First-principles data

CoSi in P2₁3, N at a vacancy trap on the Si sublattice by r2SCAN (remark: not checked against measurements) → common logarithm of the vacancy content per matrix atom that puts half of the N in N–vacancy complexes at 100 °C -23.5, common logarithm of the vacancy content per matrix atom that puts half of the N in N–vacancy complexes at 400 °C -13.1, common logarithm of the vacancy content per matrix atom that puts half of the N in N–vacancy complexes at 800 °C -8.3
VSi2 in P6222, N trapped at a vacancy of Si by PBEsol on rescaled r2SCAN geometries (remark: not checked against measurements) → common logarithm of the vacancy content per matrix atom that puts half of the N in N–vacancy complexes at 100 °C -21.9, common logarithm of the vacancy content per matrix atom that puts half of the N in N–vacancy complexes at 400 °C -12.5, common logarithm of the vacancy content per matrix atom that puts half of the N in N–vacancy complexes at 800 °C -8.1